First-principles data

When the Langmuir–Hinshelwood step H2* + F* → HF* + H* on the (321) surface of Mo precovered with 10.8 F per nm² (1.11 nm² cell) is calculated with rev-vdW-DF2 (remark: not checked against measurements), the reaction energy with each species adsorbed separately is 0.27 eV.
We ran r2SCAN+rVV10//rev-vdW-DF2 on the reaction Al(N(CH3)2)2(CH3)* → Al(N(CH3)2)(CH3)* + N(CH3)2* on Al-terminated D023-ZrAl3(110) (remark: this method puts whole depositions too far uphill) and found that its reaction energy with each species adsorbed separately is -0.34 eV.
We ran rev-vdW-DF2//r2SCAN+rVV10 on the etch step (*Ge)2(*GeH)Ge• + Br2(g) → (*Ge)2(*GeH)GeBr + Br(g) (the dangling bond taking Br from Br2) on Ge(100)-(2×1), with one H on each dimer atom (1.28 nm² cell) (remark: not checked against measurements; other bonds change too; without the halogen atom's spin-orbit coupling) and found that its E_rxn (non-interacting products minus non-interacting reactants) is -0.88 eV and its final-state energy relative to the separated reactants (products still adsorbed) is -2.20 eV.
We ran RPBE//r2SCAN+rVV10 on the reaction O-H* + O-InMe(dmp)* → (O)2In(dmp)* + CH4 (later ligand exchange; following O-H* + InMe2(dmp) → O-InMe(dmp)* + CH4; the grafted In is bonded to one O and one OH of the surface; dmp = 3-dimethylaminopropyl) on hydroxylated (111) surface of bixbyite-type In2O3, bearing 3.4 bridging OH groups per square nanometre (1.78 nm² cell) (remark: not checked against measurements) and found that its reaction energy to the separated products at the best site found is -0.73 eV.
We ran HSE06-D3(BJ)//r2SCAN+rVV10 on the etch step (*N)SiF3 + H2O(g) → *NH + SiF3(OH)(g) (H2O breaking the last Si-N back bond; once the site has reacted with 2 HF) on amorphous Si3N4 surface terminated with 4.3 NH2 and 4.3 NH per nm² (at the Si that starts bonded to F at 1.57, F at 1.58, F at 1.59 and N at 1.68 Å, whose 1.68 Å bond breaks, 1.16 nm² cell) (remark: not checked against measurements; its edge-sharing tetrahedra may be unusually reactive; one patch of a glass that a learned potential made; one site of one small amorphous model; the reference surface relaxed to a lower form; the surface is metastable, as it has a lower form) and found that its E_rxn (non-interacting products minus non-interacting reactants) is -0.35 eV.
We ran r2SCAN on r2SCAN+rVV10 geometries on the reaction Y-O + H2 → Y-H + H-O of one molecule with one Y-O bond in Y2O3 in non-crystalline form (mean over 2 typical bonds) (remark: the same calculation in r2SCAN+rVV10 missed its lab check on reaction energies; a learned potential made the glass; the search is unsure in glasses with a metal; many such bonds gave no path; at some sites the attacked bond doesn't fully break) and found that its energy of reaction from the separated gas molecule and glass, negative when energetically favored is 1.04 eV.
We ran rev-vdW-DF2//r2SCAN+rVV10 on the etch step (*GeF)(*Si)2SiF + H(g) → (*Si)2SiHF + *GeF• (H• breaking the Si-Ge dimer bond, from the Si side) on fluorine-passivated Si0.5Ge0.5(100)-2×1 surface with a single F bonded to every dimer atom (at a site with one Si that starts bonded to F at 1.60, Si at 2.35, Si at 2.36 and Ge at 2.47 Å, whose 2.47 Å bond breaks, 1.22 nm² cell) (remark: not checked against measurements; one random arrangement of the alloy) and found that its reaction energy from separated reactants to product is -2.01 eV.
We ran rev-vdW-DF2//r2SCAN+rVV10 on the ligand transfer F* + SiCl3(CH3) → Cl* + SiFCl2(CH3), which hands Cl to a top Al atom (originally bonded to 5 F) on surface site with coordination number 5 on α-AlF3(01-12) (1.92 nm² cell) (remark: not checked against measurements; the ligand ends on another atom) and found that its E(separated products) − E(most strongly bound state found) is 1.16 eV.
When RuH2(PF3)* → RuH(PF3)* + H* on Al/Ru-terminated RuAl(110) is calculated with RPBE//rev-vdW-DF2 (remark: this method puts whole depositions too far uphill; a ligand is bound by another atom than usual), the reaction energy with each species adsorbed separately is -0.34 eV.
When Pt(CH3)(CO)2(ads) → Pt(CO)2(ads) + CH3(ads) on Pt(111) is calculated with RPBE//rev-vdW-DF2 (remark: this method puts whole depositions too far uphill; a ligand is bound by another atom than usual), the reaction energy with each species adsorbed separately is -0.39 eV.
We ran r2SCAN+rVV10//rev-vdW-DF2 on the reaction hfac* → CF3CCHC(CF3)O* + O* on Al/Cu-terminated θ-CuAl2(101) (hfac: hexafluoroacetylacetonate) (remark: not checked against measurements; the surface itself rearranges) and found that its reaction energy with each species adsorbed separately is -1.34 eV.
We ran RPBE//rev-vdW-DF2 on CH3OH* → CH3O* + H* on Ir(111) precovered with 1.9 hfac nm⁻² (1.61 nm² cell, hfac: hexafluoroacetylacetonate) (remark: not checked against measurements) and found that its reaction energy with each species adsorbed separately is 0.23 eV.
We ran r2SCAN+rVV10//rev-vdW-DF2 on the reaction CH3OH* → CH3* + OH* on Ru(0001) precovered with 1.3 cod per nm² (1.59 nm² cell, cod: 1,5-cyclooctadiene) (remark: not checked against measurements) and found that its reaction energy with each species adsorbed separately is -0.83 eV.
When the etch step (*F)(*O)2(*OH)GaF2 → the surface without it + GaF3(g) (GaF3 leaving; once the site has reacted with 3 HF) on unpassivated β-Ga2O3 (010) surface (1.37 nm² cell) is calculated with HSE06-D3(BJ)//r2SCAN+rVV10 (remark: not checked against measurements; it's only for a move to another site; the surface is metastable, as it has a lower form), the ΔE to the adsorbed products, before desorption is 0.74 eV.
We ran rev-vdW-DF2 on dissociation of adsorbed CH3CHCHC into CH2CHCHC* and H* on Al-terminated Ni2Al3(10-11) (remark: not checked against measurements) and found that its reaction energy with each species adsorbed separately is -0.33 eV.
We ran optB88-vdW//rev-vdW-DF2 on the reaction CH3* → CH2* + H* on Rh(211) precovered with 7.5 CH3 per nm² (1.07 nm² cell) (remark: not checked against measurements; an adsorbed state may be short-lived) and found that its reaction energy with each species adsorbed separately is -0.18 eV.